DFT results

## CoSnTa2O8 (P-421m)
HSE06, on the structure from r²SCAN+U results
electronic part of the relative permittivity (εel): 4.55

## Re2Ta2V (Cmcm, orthorhombic)
Ziman's formula (on r²SCAN's electron-phonon coupling, with PBEsol's spin-orbit correction) results
r2SCAN phonon-limited temperature coefficient of resistivity α at 300 K with any correction for spin-orbit coupling: 0.381 % per K

## Al2SnO4 (Ama2), temperature: 300, mass of: Sn, mass: 207.2
Boltzmann equation in PET-MAD, on a structure that the potential relaxed and DFT didn't, with Sn's mass set to 207.2 results
proportion of lattice thermal conductivity due to intermode tunnelling at 300 K (Boltzmann transport, ML interatomic potential, modified mass for one element): 6.14 %
4ph share of the total scattering rate of heat-carrying phonons at 300 K (phonon BTE with an ML potential, mass substitution on one element): 6.8 %
phonon MFP at 50% κL accumulation at 300 K from the MLIP-based BTE with the atomic mass of one element modified: 22.5 nm
a-axis lattice thermal conductivity at 300 K (BTE, machine-learned potential, atomic mass of one element modified): 4.09 W/m-K
b-axis lattice thermal conductivity κ_lat at 300 K with mass substitution on one element (machine-learned interatomic potential, phonon BTE): 5.32 W/m-K
c-axis κL at 300 K (MLIP, phonon BTE, one element's mass modified): 4.95 W/m-K

## Tl4Si2Te5Se (P-1)
strained cells' stresses (r²SCAN+rVV10) results
longitudinal modulus used as AMSET input: 32 GPa

## Sb2Sc3Te (Immm, orthorhombic)
r²SCAN+rVV10 results
magnetic moment: 0.00 μB per atom

## 21R hexagonal perovskite Ba7Ca2Mn5O20
r²SCAN+U results
remark: the magnetic order is undecided
magnetic moment: 0.03 μB per atom

## InLiMg4Si (P4/mmm, tetragonal)
r2SCAN results
formation energy per atom: -0.17 eV per atom

## Cs2Ir2PtTe6 (P-31m, trigonal), (0001) face
r²SCAN+rVV10 results
surface energy γ: 0.29 J/m^2

## Al12CdNi3Zn2 (I4/mcm, tetragonal), (110) face, no spin
r2SCAN results
surface energy γ: 1.13 J/m^2

## CSiV3 (Cmcm, orthorhombic)
r2SCAN results
modulus of elasticity in shear: 125 GPa
modulus of elasticity: 318 GPa

## B2Sc2Se (P-6m2, hexagonal), spin-orbit: if heavy
r2SCAN results
electrical resistivity of a square nanowire 8 nm wide at 300 K (r2SCAN, with any SOC correction): 24.5 μΩ cm

## NaSnS2 (R-3m)
r²SCAN+rVV10 results
B0: 49 GPa

## ordered Sn0.5Si0.5F3 (R-3m, rhombohedral)
HSE06+D3 results
theoretical electronic band gap: 6.46 eV

## CsCuMgTe3 (Cmcm, orthorhombic)
optB86b-vdW results
magnetic moment: 0.00 μB per atom

## NiO3Pd (R3c, rhombohedral)
r²SCAN+U with the gap of HSE06, with independent particles results
k_film(365 nm): 2.27
film n at 365 nm: 2.99

## Rb2Zn2Sb2I (I4/mmm), (001) surface
r2SCAN results
surface energy γ: 0.26 J/m^2